Lu2MnPt2 (space group C2/c)
functional: r2SCAN
ΔHf: -1.0 eV atom⁻¹

AlNiCu2O4 (space group P2/m, no. 10)
functional: r²SCAN+U
ΔHf: -1.7 eV atom⁻¹

AlLiS2 (space group Pna21, no. 33)
functional: r²SCAN+rVV10
ΔHf: -1.5 eV atom⁻¹

Sb2TeSe2 (space group R3m)
functional: r²SCAN+rVV10
ΔHf: -0.2 eV atom⁻¹

CsRbSe (space group R-3)
functional: PBE
ΔHf: -1.0 eV atom⁻¹

AlScBeS4 (space group Pnma, no. 62)
functional: r²SCANh
ΔHf: -1.6 eV atom⁻¹

Mn4O5 (space group P21/m, no. 11)
functional: r2SCAN
ΔHf: -2.0 eV atom⁻¹

Lu2O2S (space group P-3m1)
functional: r2SCAN
ΔHf: -3.4 eV atom⁻¹

Os2Th2I (space group P63/mmc, no. 194)
functional: r²SCAN+rVV10
ΔHf: -0.5 eV atom⁻¹

Pb2Pd3S2 (space group Pmmn, no. 59)
functional: r2SCAN
ΔHf: -0.5 eV atom⁻¹

TiAg2Cs2Se4 (space group P42/mcm, no. 132)
functional: PBE
ΔHf: -1.0 eV atom⁻¹

OsCrBiKO6 (space group R3, no. 146)
functional: r²SCAN+U
ΔHf: -1.6 eV atom⁻¹